Ag2CdSiTeS3 in Cm / r2SCAN meta-GGA / electron DOS mass mde 0.20 m0 / effective density of states at the conduction band edge at 300 K 2.2e+18 cm⁻³ / energy of the next conduction band above the lowest one 1.31 eV / hole effective mass mh* 0.86 m0 / effective hole mass for density of states calculations 1.7 m0 / effective density of states at the valence band edge at 300 K 5.8e+19 cm⁻³
Rb2ScPuSe4 in P2/m, no. 10 / r²SCAN+rVV10 / electron DOS mass mde 8.0 m0 / effective density of states at the conduction band edge at 300 K 5.7e+20 cm⁻³ / energy separation to the next conduction band of the same spin 0.14 eV / energy separation to the opposite-spin conduction band minimum 0.42 eV / hole effective mass mh* 0.59 m0 / effective hole mass for density of states calculations 0.55 m0
RbTlCu2Cl4 in I222, no. 23 / r²SCAN+rVV10 / electron DOS mass mde 3.6 m0 / effective density of states at the conduction band edge at 300 K 1.7e+20 cm⁻³ / energy of the next conduction band above the lowest one 1.05 eV / hole effective mass mh* 1.9 m0 / effective hole mass for density of states calculations 1.8 m0 / effective density of states at the valence band edge at 300 K 6.3e+19 cm⁻³
Co(VO)2(PO4)2 in P2_1/c, no. 14 / r²SCAN+U / electron DOS mass mde 12 m0 / effective density of states at the conduction band edge at 300 K 1e+21 cm⁻³ / energy separation to the next conduction band of the same spin 0.00 eV / effective hole mass for density of states calculations 20 m0 / effective density of states at the valence band edge at 300 K 2.2e+21 cm⁻³ / spacing between the uppermost valence band and the next one of like spin 0.00 eV
Sr8Cr3RuO16 in I422 / r²SCAN+U / electron DOS mass mde 21 m0 / effective density of states at the conduction band edge at 300 K 2.4e+21 cm⁻³ / energy separation to the next conduction band of the same spin 0.29 eV / energy separation to the opposite-spin conduction band minimum 0.00 eV / hole effective mass mh* 2.4 m0 / effective hole mass for density of states calculations 1.9 m0
Pb4(BO3)2(SO4) in P2_1/c, no. 14 / r2SCAN meta-GGA / electron DOS mass mde 0.94 m0 / effective density of states at the conduction band edge at 300 K 2.3e+19 cm⁻³ / energy of the next conduction band above the lowest one 0.00 eV / hole effective mass mh* 2.7 m0 / effective hole mass for density of states calculations 4.7 m0 / effective density of states at the valence band edge at 300 K 2.5e+20 cm⁻³
Tl4SiS4 in Cc, no. 9 / r²SCAN+rVV10 / electron DOS mass mde 1.6 m0 / effective density of states at the conduction band edge at 300 K 5e+19 cm⁻³ / energy of the next conduction band above the lowest one 0.00 eV / hole effective mass mh* 1.5 m0 / effective hole mass for density of states calculations 1.7 m0 / effective density of states at the valence band edge at 300 K 5.6e+19 cm⁻³
C21H30CuF6Sb in R3, no. 146 / r²SCAN+rVV10 / electron DOS mass mde 2.8 m0 / effective density of states at the conduction band edge at 300 K 1.1e+20 cm⁻³ / energy of the next conduction band above the lowest one 0.79 eV / hole effective mass mh* 8.5 m0 / effective hole mass for density of states calculations 9.6 m0 / effective density of states at the valence band edge at 300 K 7.5e+20 cm⁻³
La5B4N9 in Pbcm, no. 57 / r2SCAN meta-GGA / electron DOS mass mde 1.9 m0 / effective density of states at the conduction band edge at 300 K 6.5e+19 cm⁻³ / energy of the next conduction band above the lowest one 0.00 eV / hole effective mass mh* 2.7 m0 / effective hole mass for density of states calculations 2.5 m0 / effective density of states at the valence band edge at 300 K 9.9e+19 cm⁻³
CaCe2Se2F4 in I4/mmm, no. 139 / r2SCAN meta-GGA / electron DOS mass mde 0.96 m0 / effective density of states at the conduction band edge at 300 K 2.4e+19 cm⁻³ / energy separation to the next conduction band of the same spin 0.15 eV / hole effective mass mh* 4.2 m0 / effective hole mass for density of states calculations 4.7 m0 / effective density of states at the valence band edge at 300 K 2.5e+20 cm⁻³
CsAgCdF6 in Imma, no. 74 / r2SCAN meta-GGA / electron DOS mass mde 2.0 m0 / effective density of states at the conduction band edge at 300 K 7.2e+19 cm⁻³ / energy of the next conduction band above the lowest one 0.42 eV / hole effective mass mh* 3.3 m0 / effective hole mass for density of states calculations 3.2 m0 / effective density of states at the valence band edge at 300 K 1.5e+20 cm⁻³
InAlAs2 in R3m, no. 160 / r²SCAN+rVV10 / electron DOS mass mde 0.082 m0 / effective density of states at the conduction band edge at 300 K 5.9e+17 cm⁻³ / energy of the next conduction band above the lowest one 0.67 eV / hole effective mass mh* 0.40 m0 / effective hole mass for density of states calculations 1.0 m0 / effective density of states at the valence band edge at 300 K 2.7e+19 cm⁻³
C7H11N3O3 in P-1, no. 2 / r²SCAN+rVV10 / electron DOS mass mde 12 m0 / effective density of states at the conduction band edge at 300 K 9.8e+20 cm⁻³ / energy of the next conduction band above the lowest one 0.02 eV / hole effective mass mh* 15 m0 / effective hole mass for density of states calculations 13 m0 / effective density of states at the valence band edge at 300 K 1.2e+21 cm⁻³
C10H20Cl2N4Pd in P2_1/c, no. 14 / r²SCAN+rVV10 / electron DOS mass mde 20 m0 / effective density of states at the conduction band edge at 300 K 2.3e+21 cm⁻³ / energy of the next conduction band above the lowest one 0.00 eV / hole effective mass mh* 5.3 m0 / effective hole mass for density of states calculations 4.3 m0 / effective density of states at the valence band edge at 300 K 2.2e+20 cm⁻³
BaZrS3 in Cc, no. 9 / r²SCAN+rVV10 / electron DOS mass mde 0.33 m0 / effective density of states at the conduction band edge at 300 K 4.7e+18 cm⁻³ / energy of the next conduction band above the lowest one 1.53 eV / hole effective mass mh* 0.87 m0 / effective hole mass for density of states calculations 2.1 m0 / effective density of states at the valence band edge at 300 K 7.7e+19 cm⁻³
α-Na2Si2O5 / r2SCAN meta-GGA / electron DOS mass mde 0.51 m0 / effective density of states at the conduction band edge at 300 K 9.2e+18 cm⁻³ / energy of the next conduction band above the lowest one 0.55 eV / hole effective mass mh* 7.6 m0 / effective hole mass for density of states calculations 9.5 m0 / effective density of states at the valence band edge at 300 K 7.3e+20 cm⁻³
Na3Ni2ScO6 in C2/m, no. 12 / r²SCAN+U / electron DOS mass mde 6.0 m0 / effective density of states at the conduction band edge at 300 K 3.7e+20 cm⁻³ / energy separation to the next conduction band of the same spin 0.45 eV / hole effective mass mh* 7.1 m0 / effective hole mass for density of states calculations 9.8 m0 / effective density of states at the valence band edge at 300 K 7.7e+20 cm⁻³
EuRhF6 in Fm-3m / r2SCAN meta-GGA / electron DOS mass mde 20 m0 / effective density of states at the conduction band edge at 300 K 2.3e+21 cm⁻³ / energy separation to the next conduction band of the same spin 2.31 eV / energy separation to the opposite-spin conduction band minimum 2.40 eV / hole effective mass mh* 13 m0 / effective hole mass for density of states calculations 24 m0
TlNbO4 in P2/c, no. 13 / r2SCAN meta-GGA / electron DOS mass mde 1.7 m0 / effective density of states at the conduction band edge at 300 K 5.4e+19 cm⁻³ / energy of the next conduction band above the lowest one 0.18 eV / hole effective mass mh* 2.0 m0 / effective hole mass for density of states calculations 8.0 m0 / effective density of states at the valence band edge at 300 K 5.7e+20 cm⁻³
LiY2FeO6 in R-3, no. 148 / r²SCAN+U / electron DOS mass mde 6.8 m0 / effective density of states at the conduction band edge at 300 K 4.5e+20 cm⁻³ / energy separation to the next conduction band of the same spin 0.07 eV / hole effective mass mh* 1.4 m0 / effective hole mass for density of states calculations 1.6 m0 / effective density of states at the valence band edge at 300 K 5.1e+19 cm⁻³
C12H8F2N2O2 in P-1, no. 2 / r²SCAN+rVV10 / electron DOS mass mde 9.8 m0 / effective density of states at the conduction band edge at 300 K 7.7e+20 cm⁻³ / energy of the next conduction band above the lowest one 0.06 eV / hole effective mass mh* 3.2 m0 / effective hole mass for density of states calculations 5.3 m0 / effective density of states at the valence band edge at 300 K 3.1e+20 cm⁻³
Tl6CdI2Br6 in Fm-3m, no. 225 / r²SCAN+rVV10 / electron DOS mass mde 1.2 m0 / effective density of states at the conduction band edge at 300 K 3.4e+19 cm⁻³ / energy of the next conduction band above the lowest one 0.00 eV / hole effective mass mh* 0.52 m0 / effective hole mass for density of states calculations 1.3 m0 / effective density of states at the valence band edge at 300 K 3.9e+19 cm⁻³
LiTiIrSi in F-43m, no. 216 / r2SCAN meta-GGA / electron DOS mass mde 1.5 m0 / effective density of states at the conduction band edge at 300 K 4.5e+19 cm⁻³ / energy of the next conduction band above the lowest one 0.79 eV / hole effective mass mh* 0.99 m0 / effective hole mass for density of states calculations 4.4 m0 / effective density of states at the valence band edge at 300 K 2.3e+20 cm⁻³
calcium zincate (CaZn2(OH)6·2H2O) / r2SCAN meta-GGA / electron DOS mass mde 0.47 m0 / effective density of states at the conduction band edge at 300 K 8.2e+18 cm⁻³ / energy of the next conduction band above the lowest one 1.45 eV / hole effective mass mh* 5.3 m0 / effective hole mass for density of states calculations 5.1 m0 / effective density of states at the valence band edge at 300 K 2.9e+20 cm⁻³
Tl2Hg2UI6 in C2/m, no. 12 / r²SCAN+rVV10 / electron DOS mass mde 10 m0 / effective density of states at the conduction band edge at 300 K 8.2e+20 cm⁻³ / energy separation to the next conduction band of the same spin 0.02 eV / hole effective mass mh* 2.2 m0 / effective hole mass for density of states calculations 2.8 m0 / effective density of states at the valence band edge at 300 K 1.2e+20 cm⁻³
VO2 in P-1, no. 2 / r²SCAN+U / electron DOS mass mde 8.1 m0 / effective density of states at the conduction band edge at 300 K 5.8e+20 cm⁻³ / energy separation to the next conduction band of the same spin 0.15 eV / hole effective mass mh* 9.7 m0 / effective hole mass for density of states calculations 11 m0 / effective density of states at the valence band edge at 300 K 9.3e+20 cm⁻³
Rb2KPb2F7 in C2/m, no. 12 / r2SCAN meta-GGA / electron DOS mass mde 0.72 m0 / effective density of states at the conduction band edge at 300 K 1.5e+19 cm⁻³ / energy of the next conduction band above the lowest one 0.94 eV / hole effective mass mh* 2.2 m0 / effective hole mass for density of states calculations 2.0 m0 / effective density of states at the valence band edge at 300 K 7.2e+19 cm⁻³
AmB4O8 in C2/c, no. 15 / r2SCAN meta-GGA / electron DOS mass mde 11 m0 / effective density of states at the conduction band edge at 300 K 9.1e+20 cm⁻³ / energy separation to the next conduction band of the same spin 0.00 eV / energy separation to the opposite-spin conduction band minimum 2.19 eV / hole effective mass mh* 6.7 m0 / effective hole mass for density of states calculations 5.0 m0
Ca2Mn(BO3)2 in P-1 / r²SCAN+U / electron DOS mass mde 0.83 m0 / effective density of states at the conduction band edge at 300 K 1.9e+19 cm⁻³ / energy separation to the next conduction band of the same spin 0.64 eV / hole effective mass mh* 25 m0 / effective hole mass for density of states calculations 14 m0 / effective density of states at the valence band edge at 300 K 1.3e+21 cm⁻³
KPCl6 in F-43m / r²SCAN+rVV10 / electron DOS mass mde 0.53 m0 / effective density of states at the conduction band edge at 300 K 9.7e+18 cm⁻³ / energy of the next conduction band above the lowest one 4.14 eV / hole effective mass mh* 2.0 m0 / effective hole mass for density of states calculations 8.3 m0 / effective density of states at the valence band edge at 300 K 6e+20 cm⁻³
Ca3AlN3 in P6_3/m, no. 176 / r2SCAN meta-GGA / electron DOS mass mde 0.27 m0 / effective density of states at the conduction band edge at 300 K 3.6e+18 cm⁻³ / energy of the next conduction band above the lowest one 1.38 eV / hole effective mass mh* 2.2 m0 / effective hole mass for density of states calculations 3.6 m0 / effective density of states at the valence band edge at 300 K 1.7e+20 cm⁻³
FrAu in Pm-3m / r2SCAN meta-GGA / electron DOS mass mde 0.51 m0 / effective density of states at the conduction band edge at 300 K 9.1e+18 cm⁻³ / energy of the next conduction band above the lowest one 3.36 eV / hole effective mass mh* 0.28 m0 / effective hole mass for density of states calculations 0.27 m0 / effective density of states at the valence band edge at 300 K 3.4e+18 cm⁻³